## CuGaV2 (P2_1/m, no. 11)
DFT (PBEsol) results
volume per atom: 13 Å³ per atom

## BaMo2WSe3 (P21/m)
PET-MAD-S 1.6 (machine-learned potential) results
volume per atom: 23 Å³ per atom